Within r2SCAN, an O atom (neighbours Ga at 1.85 Å (which has 4 O), Zn at 2.00 Å (4 O), Zn at 2.03 Å (3 O), In at 2.32 Å (5 O); 2.37 Å from the defect) at an O vacancy holding one H (charge -1; as H on metal; the missing O was bonded to 2 Ga and 2 Zn; nearest metals Ga at 1.8 Å, Ga at 2.2 Å, Zn at 2.4 Å, Zn at 2.6 Å and Zn at 2.9 Å) in amorphous InGaZnO_x (In/Ga/Zn molar ratio 1/3/6) (remark: not checked against measurements; a learned potential made the glass; metals trap two of the electrons, and in HSE06 such forms are almost never as stable as charge +1; without the cell's charged background, about 0.2 eV higher per unit of positive charge; with the core hole its sign may differ) is found to have an initial-state O 1s binding-energy shift (relative to its element's mean in the defect-free film) of 0.20 eV and an initial-state O 1s binding-energy shift (relative to the same atom without the defect) of -0.53 eV.
Within transition-state theory on rev-vdW-DF2//r2SCAN+rVV10, the reaction O-H* + HfCp(NMe2)3 → O-Hf(C5H5)(NMe2)2* + HNMe2 (HfCp(NMe2)3 = (cyclopentadienyl)tris(dimethylamido)hafnium) on methylated amorphous SiO2 as a model for SiOCH, with 2.8 Si–CH3 nm⁻² and 1.4 OH nm⁻² (1.45 nm² cell, gas at 10 Pa) (remark: this method missed its lab check on sticking probabilities; one patch of a glass that a learned potential made; the slab may have a lower form) is found to have a log10 of the net rate per site in s⁻¹, ignoring competing reactions (150 °C) of 4.1, a log10 of the net rate per site in s⁻¹, ignoring competing reactions (250 °C) of 3.9, a log10 of the net rate per site in s⁻¹, ignoring competing reactions (350 °C) of 3.0 and a log10 of the net rate per site in s⁻¹, ignoring competing reactions (450 °C) of 2.2.
Within ωB97M-V//ωB97X-D3(BJ), the gas-phase dissociative electron attachment e⁻ + Ti(OtBu) → Ti + OtBu⁻ (remark: not checked against measurements; a ground state's spin is unsure) is found to have a thermochemical threshold energy at 0 K of 2.21 eV.
An O atom (bonded to 1 In, 1 Ga and 1 Zn at 1.92 to 2.07 Å) in InGaZnO4 (amorphous, quench rate = 270 K/ps) (defect-free, quenched sample 7) was studied in r2SCAN (remark: such values missed their lab check; a learned potential made the glass; the sign means little, as η is near 1), where its quadrupole coupling C_Q of ¹⁷O equals -5.63 MHz and its field-gradient asymmetry η equals 0.90.
the gas-phase ion-pair formation e⁻ + GaBr3(NCMe) → GaBr3⁻ + MeCN⁺ + e⁻ (NCMe: acetonitrile) was studied in ωB97M-V//ωB97X-D3(BJ) (remark: not checked against measurements), where its thermochemical threshold energy at 0 K equals 10.65 eV.
The etch step (*O)2(*SiCl)SiCl + HCl(g) → (*O)(*SiCl)SiCl2 + *OH (HCl breaking the Si-O back bond; O inserted in two of its back bonds) on silicon (100) surface in the 2×1 reconstruction with one chlorine atom at each end of every dimer (1.18 nm² cell) was studied in transition-state theory on rev-vdW-DF2//r2SCAN+rVV10 (remark: r2SCAN+rVV10 missed its lab check on barriers), where its log10 of the rate of crossing the barrier in s⁻¹ (from the gas at 1 Torr, per free site, 25 °C) equals -16.8, its log10 of the rate of crossing the barrier in s⁻¹ (from the gas at 1 Torr, per free site, 250 °C) equals -8.5, its log10 of the rate of crossing the barrier in s⁻¹ (from the gas at 1 Torr, per free site, 600 °C) equals -3.9, its log10 of the rate constant of crossing the barrier in s⁻¹ (from the adsorbed state, 25 °C) equals -11.0 and its log10 of the rate constant of crossing the barrier in s⁻¹ (from the adsorbed state, 250 °C) equals -1.9.
Within DD-PBE0 on r2SCAN geometries, an additional Rb atom in organosilicate glass (SiCOH) with a 25% fraction of CH2 bridging groups (charge +1, mean over cells) (remark: not checked against measurements; the glass is a bond-switching model) is found to have a barrier to migrate 10 Å from its lowest site of 1.36 eV.
Within r2SCAN, Ag dopant at the fcc-Cu Σ17[001](410) STGB (one solute atom per 0.79 nm²) (remark: this method missed its lab check) is found to have a segregation energy from a substitutional site in bulk Cu (negative if bound) (most stable site) of -0.87 eV.
Within r2SCAN, an Ir atom occupying a Si lattice site in 4H-silicon carbide (on the hexagonal site of Si, net spin 0 μB at charge +1 and 1 μB at charge 0) (remark: this method missed its lab check) is found to have a transition level above valence band (+1/0) of 1.45 eV and a transition level below conduction band (+1/0) of 1.16 eV.
gaseous YCl3 (name: yttrium trichloride) was studied in binary-encounter-Bethe (BEB) theory on Hartree-Fock orbitals with an ωB97M-V threshold (remark: not checked against measurements; Hartree-Fock's electronic state may differ from DFT's), where its total electron-impact ionization cross section at 12 eV equals 0.0465 Å², its total electron-impact ionization cross section at 15 eV equals 1.73 Å², its total electron-impact ionization cross section at 20 eV equals 5.22 Å², its total electron-impact ionization cross section at 30 eV equals 9.32 Å², its total electron-impact ionization cross section at 50 eV equals 12.5 Å² and its total electron-impact ionization cross section at 70 eV equals 13.1 Å².
The reaction Hf(NMe2)4 → C8H23HfN4* + H* (by C-H scission; Hf(NMe2)4 = tetrakis(dimethylamido)hafnium) at a full inhibitor layer of benzaldehyde (bound by benzaldehyde → C7H5O* + ½ H2; 2.5 per nm²), less one molecule per cell, on pristine Ru(0001) (1.57 nm² cell, gas at 10 Pa) was studied in transition-state theory on optB88-vdW//r2SCAN+rVV10 (remark: not checked against measurements; assumes that the H is carried off; with estimated vibrations), where its log10 of the net rate per site in s⁻¹, ignoring competing reactions (150 °C) equals -3.5, its log10 of the net rate per site in s⁻¹, ignoring competing reactions (250 °C) equals -4.1 and its log10 of the net rate per site in s⁻¹, ignoring competing reactions (350 °C) equals -4.5.
an additional N atom in a-TaN (mean over cells, most stable site half filled in equilibrium with ideal N2 gas) was studied in RPBE on rescaled r2SCAN geometries (remark: not checked against measurements; the glass itself settled at a site, which makes this unsure; a most stable site has a host atom moved to another place, and a lower one may have been missed; a learned potential made the glass), where its log10 of the gas pressure in bar (25 °C) equals -32.3, its log10 of the gas pressure in bar (100 °C) equals -23.9 and its log10 of the gas pressure in bar (400 °C) equals -9.2.